{"formula": "4H-CSi", "case": "H in an interstitial position paired with a vanadium substitutional on Si, polytype 4H, defect charge +2, Si position with 4-fold C coordination at 1.88-1.89 Å", "xc": "r2SCAN", "remark": "such values missed their lab check", "initial-state C 1s core-level binding-energy shift relative to the perfect crystal, averaged over 3 atoms 2.0 Å from the defect center [eV]": 1.33, "initial-state C 1s core-level shift ΔE_B with respect to the perfect crystal for the atom at 2.1 Å from the defect centre [eV]": 0.88, "initial-state C 1s core-level shift ΔE_B with respect to the perfect crystal for the atom at 3.0 Å from the defect centre [eV]": 2.40, "initial-state C 1s core-level binding-energy shift relative to the perfect crystal, averaged over 3 atoms 3.6 Å from the defect center [eV]": 0.65}